{"compound": "HfRhBi", "space_group": "F-43m", "method": "PET-OMat-S (machine-learned potential)", "formation energy per atom [eV/atom]": -0.61}
{"compound": "HfTiCu", "space_group": "I4mm", "system": "+3% uniaxial strain along [100], other dimensions held", "method": "PET-OMat-S (machine-learned potential)", "E_strain [meV per atom]": 8.390, "uniaxial stress (+ tensile, − compressive) [GPa]": 5.113}
{"compound": "rhombohedral cadmium zirconium nitride CdZrN2", "space_group": "No. 166", "method": "MACE-MPA-0 (machine-learned potential)", "cell volume per atom [Å3/atom]": 13.3}
{"compound": "trigonal BeCd2SeTe2", "space_group": "No. 156", "method": "revTPSS", "directional harmonic mean hole mass ⟨1/mh*⟩⁻¹ [m_e]": 0.256}